{"formula": "AlSb", "sg": "P42/mnm", "case": "(110) surface, 13.3 Å film", "xc": "LDA", "electron affinity (EA) [eV]": 4.44, "experiment": "AlSb (F-43m): electron affinity 3.65 eV (single crystal, (110) face, photoelectric threshold minus gap)"}
{"formula": "TaNbVW", "case": "(110) film, about 11 Å thick, with Mo for the outermost Nb", "xc": "r2SCAN", "electron work function [eV]": 4.71}
{"formula": "(11-20)-oriented InAl3P2Sb2 surface", "sg": "P3m1", "case": "8.3-Å-thick slab", "xc": "r2SCAN+D3(BJ)+SOC", "remark": "doubtful: it includes the strain energy of another functional's geometry", "surface energy σ [J m⁻²]": 0.69}
{"formula": "TiNbPdZn", "sg": "P4mm", "case": "(110) surface, 7.9 Å film", "xc": "r2SCAN", "surface energy σ [J m⁻²]": 1.85}
{"formula": "GdPd2SiGe", "sg": "Cmcm", "xc": "HISS", "calculated electronic band gap [eV]": 0.00}
{"formula": "YSi3", "sg": "I4/mmm", "case": "Bi substituting for Y (12-fold site), 1 in 8", "xc": "optB88-vdW", "remark": "doubtful: it includes the strain energy of another functional's geometry", "substitutional energy [eV]": 4.39}
{"formula": "YTaN2O", "sg": "Pmc21", "xc": "PBEsol", "electron effective mass [m_0]": 0.59}
{"formula": "Pu2RuOsB8", "sg": "Amm2", "xc": "PBEsol", "remark": "not the ground state", "magnetization M [μ_B/atom]": 0.75}
{"formula": "(110)-oriented zinc orthostannate surface", "sg": "Cmmm", "case": "9.6-Å-thick slab", "xc": "SevenNet-0 (machine-learned potential)", "surface energy σ [J m⁻²]": 0.35}
{"formula": "Cs2ThBr6", "sg": "Fm-3m", "xc": "DSH", "calculated electronic band gap [eV]": 7.07}
{"formula": "ScPd2Cu", "sg": "I4/mmm", "case": "(100) surface, 6.0 Å film", "xc": "BEEF-vdW", "remark": "doubtful", "electronic DOS in a window of about ±0.2 eV centered on the Fermi energy [states/eV per atom]": 0.479}
{"formula": "MgHgTe2", "sg": "I-42d", "xc": "N12", "remark": "doubtful", "mean clamped-ion dielectric constant": 8.888, "zero-frequency electronic refractive index (directional average)": 2.981}
{"formula": "TiTa3Nb2Ge3", "sg": "R3", "xc": "HSE06", "electronic DOS in a window of about ±0.4 eV centered on the Fermi energy [states/eV per atom]": 0.386}
{"formula": "(100)-oriented CsCuS surface", "sg": "Cmcm", "case": "10.5-Å-thick slab", "xc": "HSE06", "calculated minimum vertical band gap [eV]": 1.921}
{"formula": "Au4In3Sb", "sg": "I4/mmm", "case": "Al-on-In substitution (site 1 of 2), substituted fraction x = 1/12", "xc": "PET-OMat-S (machine-learned potential)", "substitutional energy [eV]": -0.08}
{"formula": "ScNbB3", "sg": "Cmcm", "xc": "r2SCAN+SOC", "electronic DOS in a window of about ±0.4 eV centered on the Fermi energy [states/eV per atom]": 0.277}